Calculated properties

Calculations on NbCr3RbO9 [Pmn2_1] with PBE+U yield a V/N of 13.0 Å3/atom. Calculations on ZnCdGeO4 [Pmc2_1] (at 4 GPa) with HSE06@PBE yield a theoretical direct band gap of 2.523 eV. Calculations on CsKMn2F8 [P4/n] with PBE+U yield a unit-cell parameter a of 7.989 angstrom and a lattice constant c of 6.153 angstrom. With PBEsol+D3(BJ), we obtain for BiAgCs2F6 [Fm-3m] a V/N of 19.6 Å3/atom.